{"formula": "copper zirconium sulfide (Cu₄ZrS₄)", "sg": "I4̄2m", "case": "-1.6% biaxial strain in the (110) plane", "xc": "r²SCAN+D3(BJ)", "computed direct gap Eg,dir [eV]": 1.957}
{"formula": "hafnium silicide (HfSi₂)", "sg": "P6₂22", "xc": "r²SCAN", "heat of formation [eV atom⁻¹]": -0.46}
{"formula": "RbKLaYO₄", "sg": "P2/m", "xc": "TASK", "computed VBM–CBM gap [eV]": 5.10}
{"formula": "Ta2CN", "sg": "P3m1", "case": "-3% biaxial strain in the (0001) plane, other dimensions held", "xc": "GGA-PBEsol", "average DOS within approximately ±0.2 eV of the Fermi level [states/eV per atom]": 0.540, "average vF [10⁵ m/s]": 3.885, "strain energy [meV atom⁻¹]": 36.86, "avg. in-plane stress (+ = tension) [GPa]": -15.80}
{"formula": "GdCuOSe", "sg": "P4/nmm", "case": "+1.5% uniaxial strain along [100]", "xc": "MACE-MPA-0 (machine-learned potential)", "volume [A^3/atom]": 17.3}
{"formula": "alpha-Ga₂O₃", "case": "-1.2% biaxial strain in the (10-10) plane", "xc": "GGA-PBEsol", "computed direct gap Eg,dir [eV]": 3.068, "experiment": "unstrained Ga2O3 (α (corundum), R-3c): smallest direct gap = 5.3 eV"}
{"formula": "HfS3", "sg": "P21/m", "case": "+2% uniaxial strain along [100]", "xc": "rVV10", "remark": "without LO-TO splitting", "ω_max(Γ) [cm⁻¹]": 492, "experiment": "unstrained HfS3 (P21/m): highest zone-centre phonon = 524 cm⁻¹ (298 K, Ag mode, Raman)"}
{"formula": "TiWS2Se2", "sg": "Cm", "xc": "HSE", "remark": "doubtful: it includes the strain energy of another functional's geometry", "heat of formation [eV atom⁻¹]": -0.91}
{"formula": "intermetallic YZn₃Ru₂", "sg": "Cmmm", "xc": "GGA-PBEsol", "bulk modulus B [GPa]": 140}
{"formula": "AuCuF6", "sg": "R-3", "case": "+3% shear strain between [0001] and [11-20]", "xc": "PET-MAD-S 1.6 (machine-learned potential)", "min. optical phonon freq. at Γ (imag. as negative) [cm⁻¹]": 83.12}
{"formula": "MgCd4Te5", "sg": "I-4m2", "case": "-3% biaxial strain in the (001) plane", "xc": "optB88-vdW", "computed direct gap Eg,dir [eV]": 0.807}
{"formula": "intermetallic Ir₂RhAl₃", "sg": "Cmmm", "xc": "PBEsol+DMFT", "largest persistent d-electron local moment in the paramagnet [Bohr magnetons]": 0.064, "largest instantaneous d-shell magnetic moment [Bohr magnetons]": 1.118, "quasiparticle mass renormalisation": 1.044}
{"formula": "MgCd5Se6", "sg": "R3", "xc": "OFR2", "computed direct gap Eg,dir [eV]": 1.132}
{"formula": "VS", "sg": "P-6m2", "case": "on the lattice of TiS", "xc": "r²SCAN", "basal-plane resistivity scaling figure of merit (ρ0λ) [10⁻¹⁶ Ω m²]": 12.42, "out-of-plane (c-axis) ρλ product [10⁻¹⁶ Ω m²]": 7.152}
{"formula": "CsGeO₆I", "sg": "P312", "xc": "r²SCAN", "volume [A^3/atom]": 16.8}
{"formula": "intermetallic Ir₁₀CoNi", "sg": "I4/mmm", "xc": "r²SCAN", "volume [A^3/atom]": 13.7}
{"formula": "yttrium scandium selenide (YScSe₂)", "sg": "R3̄m", "xc": "r²SCAN", "computed VBM–CBM gap [eV]": 0.00}
{"formula": "intermetallic LaZrPd₂", "sg": "P4/mmm", "xc": "r²SCAN", "heat of formation [eV atom⁻¹]": -0.69}
{"formula": "cadmium mercury zinc telluride (CdHgZn₂Te₄)", "sg": "Cm", "xc": "PET-OMat-S (machine-learned potential)", "volume [A^3/atom]": 33.0}
{"formula": "intermetallic TiPdAuIn", "sg": "F4̄3m", "xc": "r²SCAN+D3(BJ)-ATM+SOC", "average DOS within approximately ±0.2 eV of the Fermi level [states/eV per atom]": 0.563, "average vF [10⁵ m/s]": 4.333}
{"formula": "Ga4Te3Se", "sg": "P3m1", "case": "+1.5% shear strain between [0001] and [11-20]", "xc": "rVV10", "strain energy [meV atom⁻¹]": 0.166, "shear stress component [GPa]": 0.118}
{"formula": "magnesium calcium sulfide (MgCa₂S₃)", "sg": "Immm", "xc": "r²SCAN+SOC", "remark": "doubtful: it includes the strain energy of another functional's geometry", "heat of formation [eV atom⁻¹]": -2.18}
{"formula": "Ga₄B₂As₅Sb", "sg": "P3m1", "xc": "r²SCAN", "min. optical phonon freq. at Γ (imag. as negative) [cm⁻¹]": 42.93}
{"formula": "intermetallic Ca₃ZnSn₂", "sg": "P4/mmm", "xc": "r²SCAN", "average DOS within approximately ±0.2 eV of the Fermi level [states/eV per atom]": 0.381, "polarization-averaged intraband plasma energy [eV]": 5.083, "basal-plane Drude plasma energy ħω_p [eV]": 6.017, "c-axis unscreened plasma energy [eV]": 2.257, "(ρλ)_avg over directions [10⁻¹⁶ Ω m²]": 17.35, "basal-plane resistivity scaling figure of merit (ρ0λ) [10⁻¹⁶ Ω m²]": 12.80}